compound & symmetry & functional & result \\
\hline
tetragonal TiIrPdGa & I-4m2, tetragonal & r2SCAN & average Bader volume of Ti 9.1 Å^3; average Bader volume of Ir 20.3 Å^3; average Bader volume of Pd 16.4 Å^3; average Bader volume of Ga 12.2 Å^3 \\
monoclinic Pd7Cu3 & C2/m, monoclinic & r2SCAN & unscreened free-carrier plasma energy ħω_p 5.11 eV; smallest principal value of unscreened ħω_p 4.53 eV; −ε′/ε″ (633 nm) 0.73; percentage of solar radiation absorbed by an opaque slab 28 %; visible transmittance T_vis at a film thickness of 10 nm 25 %; width of the energy range where the principal components of Re ε differ in sign 0.00 eV \\
Rb5UO6 & C2/m & r2SCAN shifted to the HSE06 gap & refractive index in the long-wavelength limit 2.09; high-frequency dielectric constant 4.38; refractive index at 589 nm 2.00; long-wavelength birefringence 0.103; double refraction for 589 nm light 0.475; threshold energy for direct absorption of 1 per micrometer 0.96 eV \\
orthorhombic La4Pt3Cu & Pmm2, orthorhombic & r2SCAN & imaginary dielectric function ε2 (interband only) at 0.5 eV 50; imaginary dielectric function ε2 (interband only) at 0.75 eV 26; imaginary dielectric function ε2 (interband only) at 1 eV 19; imaginary dielectric function ε2 (interband only) at 1.25 eV 15; imaginary dielectric function ε2 (interband only) at 1.5 eV 13; imaginary dielectric function ε2 (interband only) at 2 eV 11 \\